First-principles data

monoclinic Sc₂Cu₂Si₃ in P2₁/m / HSE12s / DOS within ~0.4 eV of EF 0.219 states/eV per atom